* h-BN (P63/mmc), C on N's site next to Si on B's site, at the measured lattice, charge +1, spin 1/2, about Cs symmetry, nucleus: N with 3 B at 1.43 to 1.46 Å, 3.21 Å from the atom with the most spin, mean of 2 alike: HSE06 ¹⁴N A-tensor eigenvalue of smallest magnitude 0.74 MHz, ¹⁴N principal hyperfine coupling constant (middle by magnitude) 0.79 MHz, A(¹⁴N) principal value (largest in magnitude) 3.58 MHz, core-polarization correction to the ¹⁴N Fermi-contact hyperfine coupling -0.80 MHz
* β-Si3N4(0001) functionalized with 6.0 NH2 and 6.0 NH per square nanometer, reaction N-H* + AlH3(NMe3) → N-AlH2(NMe3)* + H2 (first ligand exchange), 1.50 nm² cell: rev-vdW-DF2//r2SCAN+rVV10 (remark: not checked against measurements) pre-reaction adsorption energy (negative = energetically favorable) -0.74 eV, ΔE_rxn (separated reactants → separated products) -1.07 eV, reaction energy ΔE from non-interacting reactants to adsorbed products, desorption not included -1.13 eV, ΔE for desorption of the volatile product 0.06 eV
* a-InGaO (In:Ga = 1:5), O atom (bonded to 1 In and 2 Ga; 3.45 Å from the defect) at an O vacancy (charge 0; the missing O was bonded to 1 In and 2 Ga; nearest metals Ga at 1.6 Å, Ga at 2.1 Å, In at 2.2 Å, Ga at 3.0 Å and Ga at 3.3 Å): r²SCAN (remark: not checked against measurements; a learned potential made the glass; with the core hole its sign may differ) initial-state O 1s core-level binding energy shift relative to the O average in the defect-free film -0.02 eV, initial-state chemical shift of the O 1s XPS binding energy from the same atom's defect-free value -0.23 eV
* EtOH adsorbed on Ge(111), with one H on each top Ge atom, coverage 0.80 per nm², intact: r2SCAN+rVV10 deformation energy of the substrate 0.01 eV, deformation energy of the adsorbate 0.00 eV, interaction term of the adsorption energy, with adsorbate and surface in their deformed geometries -0.24 eV, nonlocal correlation contribution to the adsorption energy (dispersion) -0.15 eV
* Zn on Si's site near the interface of pseudomorphic Si0.75Ge0.25 on Si(001), 2.0 Å into the Si0.75Ge0.25 from interface 1, at a site bonded to 4 Si: HSE06 (remark: one site in one model) integrated spin density in charge state -1 1 μ_B, nearest-neighbour distance of the Zn atom (Zn–Si), q = -1 2.347 angstrom, IAO atomic charge of Zn for the defect in charge state -1 1.23 e, maximum Hirshfeld spin moment on a single atom (Si), charge state -1 0.17 μ_B
* baddeleyite-type hafnium oxide, H–Ta defect pair (H_i–Ta_Hf), charge -1, spin 1/2, about C1 symmetry, nucleus: Ta with 1 H at 1.79 Å and 7 O at 2.07 to 2.31 Å, part of the defect and with the most spin: PBEsol on HSE06 geometries local spin population from Voronoi analysis 0.569 electrons
* orthorhombic titanium monosilicide (Pnma), interstitial S diffusion, at the highest saddle for diffusion in three dimensions, S next to 2 Si and 3 Ti: r²SCAN minimum S-Si distance 2.07 angstrom, minimum S-Ti distance 2.17 angstrom, distance between the S atom and the closest Si site of the perfect lattice 1.56 angstrom, S jump distance 2.81 angstrom
* 6L WS2 with AbA/CaC/BcB/CaC/AbA/BcB stacking, sites lettered from the bottom, anions in capitals: r2SCAN+rVV10 (remark: not checked against measurements) wavefunction weight on layer 6 from the bottom at the valence band edge Ev 12 %, CBM at 0.53 of Γ→K vs. vacuum (top surface) -4.189 eV, fraction of the CBM probability density in layer 1 from the bottom 5 %, fraction of the CBM probability density in layer 2 from the bottom 21 %, fraction of the CBM probability density in layer 3 from the bottom 41 %, fraction of the CBM probability density in layer 4 from the bottom 24 %
* an O vacancy near the interface of HfO2 on Ge(001), 0.4 Å into the amorphous HfO2 from interface 1, the upper (001) face of Ge against HfO2, total charge +2, reaction: H in the O vacancy + H on a nearby anion → the vacancy + H2: r2SCAN + harmonic transition-state theory (remark: one path at one site in one model; only H's modes are counted; no tunnelling; not checked against measurements) forward H/D kinetic isotope effect at 125 °C 3.1, forward H/D kinetic isotope effect at 400 °C 2.1, reverse H/D kinetic isotope effect at 125 °C 3.0, reverse H/D kinetic isotope effect at 400 °C 2.3
* hydroxylated hexagonal La2O3(0001), with 10.0 OH per nm², B atom (in B2H6; bonded to 4 H) of reacted B2H6 (rearranged), coverage 0.83 per nm²: PBEsol ΔSCF on r2SCAN+rVV10 geometries (remark: not checked against measurements; one of several forms of this termination; the surface is metastable, as it has a lower form; other products may be lower; a little less sure, as it converged slowly) B 1s BE shift (reference: B attached to B and 4 H in B2H6 vapor) -4.75 eV
* gas-phase dissociative ionization e⁻ + YEt2(NH2) → YEt2⁺ + NH2 + 2 e⁻: B2GP-PLYP-D3(BJ)//ωB97X-D3(BJ) (remark: not checked against measurements) 0 K thermochemical threshold energy 9.40 eV
* wet-etch reaction in which liquid water breaks the Si-Si bond of silicon modeled as a SiH2(SiH3)-SiH3 cluster, 4 further explicit waters, in pure water, direct path with no adduct: ωB97M-V/SMD//B3LYP-D4 (remark: this method missed its lab check) ΔG(separated reactants → reactant complex) at 25 °C 26.5 kJ/mol, transition-state free energy relative to infinitely separated reactants at 25 °C (Si–O bond forms as Si–Si bond breaks, with 4 H transfers) 127.9 kJ/mol, ΔG of the product complex vs. separated reactants (25 °C) -42.4 kJ/mol
* a-GaZnO (Ga:Zn = 1:5), O atom (of a hydroxyl; neighbours Zn at 1.99 Å (which has 4 O), Zn at 1.99 Å (4 O), Zn at 2.03 Å (4 O); H at 0.966 Å; 0.97 Å from the defect) at an O vacancy holding two H (charge +2; as one H on metal and a hydroxyl; the missing O was bonded to 2 Ga and 1 Zn; nearest metals Ga at 1.7 Å, Zn at 2.0 Å, Ga at 2.9 Å, Zn at 3.0 Å and Ga at 3.3 Å): HSE06 ΔSCF on r2SCAN geometries (remark: a learned potential made the glass; without the cell's charged background, about 0.2 eV higher per unit of positive charge) EB(O 1s) − ⟨EB(O 1s, defect-free film)⟩ 2.10 eV
* bilayer of GaSe-type GaInTe2 (Te-Ga-In-Te from the bottom) on GaSe-type GaInTe2 (Te-In-Ga-Te from the bottom) sliding from AbbA BccB to AbbA CaaC stacking, sites lettered from the bottom, anions in capitals: rev-vdW-DF2 (remark: not checked against measurements; sensitive to the choice of valence shells) binding energy between the layers 15.53 meV Å⁻², E_barrier for interlayer sliding 23.67 meV per unit cell, area-normalized sliding barrier 1.546 meV Å⁻², maximum interlayer shear stress 321 MPa
* clean (110) surface of tungsten, N atom (in C12H30MoN4; bonded to 2 C and Mo) of reacted Mo(NtBu)2(NMe2)2 (split into C10H24MoN3 (on W) and C2H6N (on W)), coverage 0.67 per nm²: PBEsol ΔSCF on r2SCAN+rVV10 geometries (remark: not checked against measurements; other products may be lower) core-level N 1s binding-energy shift (relative to N bonded to 2 C and Mo in gaseous Mo(NtBu)2(NMe2)2, after adding the adsorbate-free surface's work function) -0.34 eV
* a-InZnO (In:Zn = 2:1), O atom (bonded to 1 In and 2 Zn; 3.46 Å from the defect) at an O vacancy with one H 2.8 Å away (charge -1; as H on metal; the missing O was bonded to 3 In; the metals nearest to the vacant site are In at 1.4 Å, Zn at 2.0 Å, Zn at 2.4 Å, In at 2.5 Å and Zn at 3.2 Å): r²SCAN (remark: such values missed their lab check; a learned potential made the glass; the structure isn't a minimum in HSE06; it may ionize in a larger cell; metals trap two of the electrons, and in HSE06 such forms are almost never as stable as charge +1) C_Q (e²qQ/h) of ¹⁷O 4.76 MHz, asymmetry parameter η of the electric field gradient tensor 0.51
* the gas-phase oxidative addition Pt(CH3)2(CO)2 + Si2H6 → Pt(SiH3)2(CH3)2(CO)2: PBE0-D3(BJ)//ωB97X-D3(BJ) (remark: the same calculation in ωB97M-V missed its lab check on transition metals' reaction enthalpies) H(products) − H(reactants) at 298 K -16.0 kJ/mol
* non-crystalline In–Ga–Zn oxide with [In]:[Ga]:[Zn] = 4:1:1, H atom (neighbours In at 1.98 Å (which has 4 O), In at 2.01 Å (4 O), In at 2.12 Å (4 O); nearest O at 2.39 and 2.67 Å) at an O vacancy holding one H (charge -1; as H on metal; the missing O was bonded to 4 In; nearest metals In at 1.8 Å, In at 2.1 Å, In at 2.5 Å, In at 2.5 Å and Ga at 3.4 Å): HSE06 on r2SCAN geometries (remark: such values missed their lab check, which had only other elements; a learned potential made the glass; it may ionize in a larger cell; metals trap two of the electrons, and in HSE06 such forms are almost never as stable as charge +1) ²H quadrupolar coupling constant (C_Q) -0.035 MHz, asymmetry parameter η of the electric field gradient tensor 0.43
* zinc-blende GaAs (F-43m), Be on Ga's site next to a vacancy of Ga, net spin 3 μB at charge -1 and 2 μB at charge -2, in a metastable form at charge -1: r2SCAN + one-dimensional multiphonon theory with HSE06 coupling (remark: the spin is unsure; the pair isn't bound at some charges; from an extrapolated curve; near or past the s-wave limit, so it only shows fast capture; such values missed their lab check badly, and real capture can be far faster) σp(T = 300 K) for direct multiphonon capture of a hole at a defect of charge -2 4e-13 cm²
* a-InGaO (In:Ga = 3:1), O atom (bonded to 3 In and 1 Ga; 2.84 Å from the defect) at an O vacancy (charge +2; the missing O was bonded to 3 In; nearest metals In at 2.5 Å, In at 2.6 Å, In at 2.9 Å, Ga at 3.1 Å and In at 3.2 Å): r²SCAN (remark: not checked against measurements; a learned potential made the glass; includes a lasting rearrangement of the glass; without the cell's charged background, about 0.2 eV higher per unit of positive charge; with the core hole its sign may differ) initial-state O 1s core-level binding energy shift relative to the O average in the defect-free film 0.77 eV, initial-state chemical shift of the O 1s XPS binding energy from the same atom's defect-free value 0.13 eV
* wurtzite gallium nitride, H–Al defect pair (H_i–Al_Ga), net spin 1 μB at charge 0 and 0 μB at charge -1: HSE06 + one-dimensional multiphonon theory (remark: one charge is never the lowest (negative U); the pair isn't bound at some charges; from an extrapolated curve; other routes probably dominate; such values missed their lab check badly, and real capture can be far faster) σp(T = 300 K) for direct multiphonon capture of a hole at a defect of charge -1 2.1e-17 cm², σp(T = 150 K) for direct multiphonon capture of a hole at a defect of charge -1 1.8e-17 cm², σp(T = 450 K) for direct multiphonon capture of a hole at a defect of charge -1 3.7e-17 cm², hole trapping coefficient at 300 K via direct multiphonon emission, trap charge state -1 prior to capture 2.1e-10 cm³/s, activation energy of the hole capture cross section near 300 K for charge state -1 0.03 eV
* reactant complex of the gas-phase abstraction MoH2Cp2 + F → MoHCp2 + HF, doublet: PW6B95-D3(BJ)//ωB97X-D3(BJ) (remark: not checked against measurements) ΔH_298 with respect to the isolated reactants -236.8 kJ/mol
* intergranular silicon diffusion along the Σ3(112)[1-10] symmetrical tilt boundary in fcc iridium: RPBE (remark: the same calculation in r2SCAN missed its lab check) energy difference between substitutional Si and the most stable state of Si there 0.00 eV, ΔE(Si_Ir–V_Ir) vs. the lowest-energy Si configuration there 1.29 eV, ΔE_int for Si (interstitial or interstitialcy, relative to the most stable Si state there) 0.61 eV
* gaseous WSF3, name: trifluorosulfidotungsten: binary-encounter-Bethe (BEB) theory on G0W0 levels//ωB97X-D3(BJ) (remark: not checked against measurements) total electron ionization cross section at 10 eV 0.0787 Å², total electron ionization cross section at 12 eV 0.360 Å², total electron ionization cross section at 15 eV 1.35 Å², total electron ionization cross section at 20 eV 3.48 Å², total electron ionization cross section at 30 eV 7.02 Å², total electron ionization cross section at 50 eV 10.1 Å²
* cubic molybdenum (Im-3m), cleavage along a (100) plane doped with Te at Mo sites, 2.52 Te per nm² or 1 per 4 primitive cells of the plane, neutral cell, cut between atomic planes 1.58 Å apart: r²SCAN (remark: r2SCAN probably overstates the clean faces' magnetism) traction at a rigid opening displacement of 0.25 Å 26.5 GPa, traction at a rigid opening displacement of 0.45 Å 33.8 GPa, traction at a rigid opening displacement of 0.59 Å 34.9 GPa, traction at a rigid opening displacement of 0.65 Å 34.8 GPa, traction at a rigid opening displacement of 0.9 Å 32.0 GPa, traction at a rigid opening displacement of 1.4 Å 22.9 GPa
* gaseous CrO2(OiPr)2, name: diisopropoxodioxochromium: B2GP-PLYP-D3(BJ)//ωB97X-D3(BJ) (remark: not checked against measurements; the double hybrid and the other functionals disagree; spin-contaminated; the ion is at best metastable) adiabatic ionisation potential (AIP) 12.52 eV
* low-cristobalite SiO2 (101) facet terminated by single silanols at 4.9/nm², O atom (in C4H10GaO3; bonded to 2 O) of the adsorbed product of the step O-GaEt2* + O3 → O-GaEt(OOOEt)* (earlier: GaEt3 binds at O-H and loses Et as C2H6), coverage 0.61 per nm²: HSE06 ΔSCF on r2SCAN+rVV10 geometries (remark: not checked against measurements; the product may have lower forms; less sure, as electrons probably drifted into a level that the hole pulls down) ΔEB(O 1s) vs. gaseous O3 (O bonded to 2 O) -7.50 eV
* initially bare Rh(111), after adsorbing 12.1 N per nm², 0.75 nm² cell: r2SCAN+rVV10 (remark: a rebuilt layer, which a real surface needn't reach; r2SCAN+rVV10's magnetism here may be an artefact) number of back bonds broken in the simulation cell 15
* Pd transport along the coincidence interface of Ru(0001) with TiN(111), Ti-terminated, matched at 16:13 surface cells, rotated by 13.9°, TiN strained by 0.3% and 0.3%: r²SCAN (remark: this method missed its lab check; an idealized interface) migration energy of the Pd–vacancy pair on Ru sites along [2-1-10] 2.40 eV, migration energy of the Pd–vacancy pair on Ru sites along [01-10] 2.40 eV
* aqueous cleavage of the Si-F bond of Si(SiH3)3-F (a cluster model of silicon after a halogen's etch) by HO2⁻ (keeping its O-O bond), 3 further explicit waters, etchant at 1 mol/L, associative path: ωB97M-V/SMD//B3LYP-D4 (remark: this method missed its lab check; the change with temperature is unreliable; another of the molecules may react from a side branch more easily) Δ‡G at 80 °C (greatest increase from the reactants or any preceding local minimum) 42.1 kJ/mol
* hexagonal molybdenum phosphide (P-6m2), vacancy-mediated migration of Pt, on Mo's site, paired with a vacancy of Mo, rich limits set by the pure elements or spontaneous vacancies, ignoring other compounds: optB86b-vdW on r2SCAN geometries (remark: the same calculation in r2SCAN missed its lab check; a structure wasn't relaxed in its final electronic state; a saddle isn't fully relaxed; an upper bound; diffusion in real samples may be far faster) Ea for diffusion, equilibrium cv, Mo-rich 5.75 eV, Ea for diffusion, equilibrium cv, P-rich 4.38 eV
* Cu(iPr-amd) + Cl → Cu(CH3CH(CH3)NC(CH2)NCH(CH3)CH3) + HCl (gas-phase abstraction), iPr-amd: N,N'-diisopropylacetamidinate: ωB97M-V//ωB97X-D3(BJ) (remark: this method missed its lab check on activation energies; a lower saddle may exist) enthalpic barrier at 298 K from infinitely separated reactants along the doublet reaction path -13.6 kJ/mol